Computed values

r2SCAN meta-GGA gives Ni2SnS4 (Cmmm) a theoretical band gap of 0.45 eV.

r2SCAN meta-GGA predicts that ScCoBe (Cmcm) has a theoretical band gap of 0.00 eV.